First-principles data

[r²SCAN+rVV10] (210)-oriented CuAu-type NaBi surface: work function = 3.45 eV
[DFT-r2SCAN] (20-21)-oriented Nb3Mn3AlSi2 surface in P-62m: work function = 4.28 eV
[DFT-r2SCAN] (11-20)-oriented Li5Ni4N4 surface in P-6m2, without spin polarization: work function = 3.56 eV
[DFT-r2SCAN] (201)-oriented Au2ZnGa3 surface in P4/nmm: work function = 4.40 eV
[DFT-r2SCAN] (331)-oriented Hf2MnIr surface in Fm-3m, without spin polarization: work function = 3.96 eV
[DFT-r2SCAN] (110)-oriented LuCo2Zn4 surface in I4/mmm: work function = 3.16 eV
[DFT-r2SCAN] (0001)-oriented TiNb4S8 surface in P63/mmc: work function = 3.82 eV
[DFT-r2SCAN] (100)-oriented Y6Rh5Cu surface in Cmmm: work function = 3.46 eV
[DFT-r2SCAN] (311)-oriented TiV2In surface in Fm-3m: work function = 3.80 eV
[DFT-PBEsol] (111)-oriented Ni9Ge surface in P4/m: work function = 4.74 eV
[DFT-r2SCAN] (101)-oriented TcMn2Os surface in P4/mmm: work function = 4.33 eV
[DFT-r2SCAN] Ni6CuGa in P4/mmm, (112) surface: work function = 4.90 eV
[DFT-r2SCAN] (110)-oriented ThCo2 surface in I41/amd: work function = 3.51 eV
[DFT-r2SCAN] (041)-oriented ScNi4P2 surface in Cmmm, without spin polarization: work function = 4.32 eV
[DFT-r2SCAN] (110)-oriented TiVCrC surface in P4/nmm: work function = 4.39 eV
[DFT-PBEsol] (131)-oriented Cr4Tc2NiAl2B6 surface in Cmmm, without spin polarization: work function = 4.96 eV